## DyVB4 (space group Pbam, orthorhombic)
r2SCAN meta-GGA results
reflectance (450 nm): 45 %
reflectance (550 nm): 46 %
reflectance (633 nm): 47 %
reflectance (650 nm): 48 %

## TiNi9Zn2 (space group P4/mmm, tetragonal)
r2SCAN meta-GGA results
field gradient Vzz (Ti): 0.14 ×10²¹ V/m²
field gradient's asymmetry (Ti): 0.00
quadrupole coupling size (Ti): 0.838 MHz
highest NQR line (Ti): 0.180 MHz
field gradient Vzz (Zn): 0.19 ×10²¹ V/m²
field gradient's asymmetry (Zn): 0.00

## ScRh2Zn (space group P4/mmm)
r2SCAN meta-GGA results
resistivity times mean free path along worst axis: 14.8 ×10⁻¹⁶ Ω m²

## B2 PdCu (space group Pm-3m, cubic)
r2SCAN meta-GGA results
shear modulus: 49.9 GPa
Young's modulus: 137 GPa
Poisson ratio: 0.37
density: 10.7 g/cm³
hydrostatic bulk modulus: 174 GPa
universal anisotropy index: 4.9